When an atomically thin sheet of Nb2MoSe6 [C2/m] (thickness 1 layer) is calculated with r2SCAN+D3(BJ), the cleavage energy is 0.46 J/m2.